Simulation summary

SevenNet-0 (machine-learned potential) gives HfZrIr2Co2In2 (space group P-4m2) a lowest optical phonon at the zone centre (negative if imaginary) of 39.07 cm⁻¹. PET-OMAD-S (machine-learned potential) predicts that In<sub>3</sub>Ga<sub>2</sub>SbAs<sub>4</sub> (space group Cm) has a lowest optical phonon at the zone centre (negative if imaginary) of 39.05 cm⁻¹. DFT (PBEsol) gives half-Heusler HfNiSn (space group F-43m) a lowest optical phonon at the zone centre (negative if imaginary) of 173.1 cm⁻¹ and a birefringence (extraordinary less ordinary index) of 0.000. r2SCAN meta-GGA predicts that Ti<sub>2</sub>CoAl<sub>5</sub> (space group P4/mmm) (remark: doubtful) has a lowest optical phonon at the zone centre (negative if imaginary) of 160.0 cm⁻¹. PET-OMat-S (machine-learned potential) predicts that Ti<sub>3</sub>Rh<sub>6</sub>Fe<sub>2</sub>Ni (space group C2/m) has a lowest optical phonon at the zone centre (negative if imaginary) of 77.14 cm⁻¹. MACE-MPA-0 (machine-learned potential) gives UB<sub>2</sub>C (space group R-3m) a lowest optical phonon at the zone centre (negative if imaginary) of 83.38 cm⁻¹. MACE-MPA-0 (machine-learned potential) predicts that Ba<sub>4</sub>Zr<sub>3</sub>Te<sub>10</sub> (space group I4/mmm) has a lowest optical phonon at the zone centre (negative if imaginary) of -33.45 cm⁻¹. MACE-MPA-0 (machine-learned potential) gives ZrCu2Pb (space group P63/mmc) a lowest optical phonon at the zone centre (negative if imaginary) of 66.16 cm⁻¹. MACE-MPA-0 (machine-learned potential) predicts that Ir<sub>4</sub>Pt<sub>6</sub>Ni<sub>2</sub>CuAu<sub>3</sub> (space group P1) has a lowest optical phonon at the zone centre (negative if imaginary) of 50.33 cm⁻¹. PET-OMat-S (machine-learned potential) predicts that Ta<sub>4</sub>MgC<sub>2</sub>As (space group P-6m2) has a lowest optical phonon at the zone centre (negative if imaginary) of 60.82 cm⁻¹. DFT (PBEsol) predicts that InAl<sub>2</sub>As<sub>3</sub> (space group Imm2) (+2% uniaxial strain parallel to [001]) has a lowest optical phonon at the zone centre (negative if imaginary) of 64.93 cm⁻¹. MACE-MPA-0 (machine-learned potential) predicts that AlRuNi2C (space group P4/mmm) has a lowest optical phonon at the zone centre (negative if imaginary) of -51.94 cm⁻¹.